r2SCAN+rVV10 run on a (001) superlattice of anatase TiO2 and ZrO2, 2 and 1 cation planes in turn, stress-free, space group C2/c (remark: not checked against measurements) finished: effective coordination number of Zr = 5.7, maximum Zr displacement from the ideal position = 0.01 Å, maximum O displacement from the ideal position = 0.18 Å
r2SCAN+rVV10 run on perovskite BaZrO3 with 1 In for Zr and 1 F for O in 8 formula units, lowest arrangement found, stress-free, space group Pm (remark: not checked against measurements; its symmetry isn't settled) finished: effective coordination number of Zr = 6, maximum Zr displacement from the ideal position = 0.11 Å, mean indium–ligand distance = 2.135 Å, minimum In bond distance d_min = 2.093 Å, effective coordination number of In = 5.9, maximum In displacement from the ideal position = 0.07 Å